Simulation summary

With ωB97M-V/SMD//B3LYP-D4, we obtain for the third transition state in the aqueous cleavage of the Si-Si bond of Si(OH)3-SiH2F (a cluster model of silicon) by HF (3 further explicit waters, etchant at 1 mol/L, associative path; at this point: 3 H transfers) an IAO atomic charge at the Si centre of 1.98 e and a partial charge on the leaving silicon from intrinsic atomic orbital analysis of 0.43 e.